Simulation summary

According to r²SCAN+SOC, HgSnBi2 in P42/mmc (remark: doubtful: it includes the strain energy of another functional's geometry) has a ΔE relative to the Fm-3m configuration of 18.08 meV/atom.

According to r²SCAN+rVV10, NbMo2O8 in P-3m1 (at the lattice parameters of CrMo2O8) has an average nearest-neighbor distance of 1.776 Å and a mean distance between the niobium site and the 6 closest atoms of 1.954 Å.